GGA-PBEsol run on MgSnO3 (R32), uniaxially strained by -2.4% along [11-20] finished: a-axis length = 5.262 angstrom, lattice parameter c = 14.27 angstrom, crystal density = 5.658 g/cm^3, avg. NN distance rNN = 2.029 angstrom, minimum first-shell distance around O = 2.015 angstrom, maximum distance from O to its first-shell neighbors = 2.235 angstrom